hexagonal Al3 Cu2 Ni1 Zr3 (101̄0) surface (P6̄2m), 11.2 Å thick
functional: GGA-PBEsol
calculated band gap: 0.0 eV

orthorhombic F4 Ir1 (010) surface (Fdd2), 16.7 Å thick
functional: GGA-PBEsol
calculated band gap: 0.0 eV

orthorhombic Ag3 Au4 (Immm)
functional: r²SCAN
calculated band gap: 0.0 eV

pyrite-type GeN₂ (110) surface, 5.0 Å thick
functional: r²SCAN
calculated band gap: 0.0 eV

hexagonal As1 Se3 Ti3 (P6₃/m)
functional: GGA-PBEsol
calculated band gap: 0.0 eV

Y3In3SeS5 (Cm)
functional: HSE
calculated band gap: 1.3 eV

rhombohedral Pt2 Si1 Sn1 Zr2 (R3m)
functional: HSE
calculated band gap: 1.4 eV

NbCo2Ni (R-3m), (0001) surface, 12.3 Å film
functional: r²SCAN
calculated band gap: 0.0 eV

tetragonal Ag1 O4 P1 Zn1 (I4̄)
functional: GW (G0W0@r²SCAN)
calculated band gap: 4.4 eV

In3Te (Pnma), (001) surface, 9.7 Å film
functional: BEEF-vdW
calculated band gap: 0.0 eV

monoclinic C1 La1 O1 (C2/m)
functional: r²SCAN
calculated band gap: 3.4 eV

Sc4Pd5Ag (P4/mmm)
functional: HSE
calculated band gap: 0.0 eV